DFT results

VCoRuIr (Pmmm) was studied in r²SCAN, where its number of 3d electrons per vanadium atom in filled states equals 3.8, its vanadium 3d band centre (filled states only, Fermi level at zero) equals -2.49 eV, its number of 3d electrons per cobalt atom in filled states equals 7.7, its cobalt 3d band centre (filled states only, Fermi level at zero) equals -2.18 eV, its number of 4d electrons per ruthenium atom in filled states equals 7.3 and its ruthenium 4d band centre (filled states only, Fermi level at zero) equals -3.02 eV. NiAu5In4 (C2/m) was studied in r²SCAN, where its number of 3d electrons per nickel atom in filled states equals 8.9, its nickel 3d band centre (filled states only, Fermi level at zero) equals -1.79 eV, its number of 5d electrons per gold atom in filled states equals 9.6, its gold 5d band centre (filled states only, Fermi level at zero) equals -4.74 eV, its number of 5s electrons per indium atom in filled states equals 1.3 and its indium 5s band centre (filled states only, Fermi level at zero) equals -5.51 eV. Within r²SCAN, Sc5Rh4Ga (P4/mmm) is found to have a number of 3d electrons per scandium atom in filled states of 1.8, a scandium 3d band centre (filled states only, Fermi level at zero) of -2.60 eV, a number of 4d electrons per rhodium atom in filled states of 8.4, a rhodium 4d band centre (filled states only, Fermi level at zero) of -2.97 eV, a number of 4s electrons per gallium atom in filled states of 1.2 and a gallium 4s band centre (filled states only, Fermi level at zero) of -6.68 eV. La3AsO3 (R-3) was studied in r²SCAN, where its number of 5d electrons per lanthanum atom in filled states equals 1.4, its centroid of the occupied La 5d PDOS (E_VBM = 0) equals -3.21 eV, its number of 4f electrons per lanthanum atom in filled states equals 0.2, its centroid of the occupied La 4f PDOS (E_VBM = 0) equals -2.49 eV, its number of 4s electrons per arsenic atom in filled states equals 1.6 and its centroid of the occupied As 4s PDOS (E_VBM = 0) equals -8.96 eV.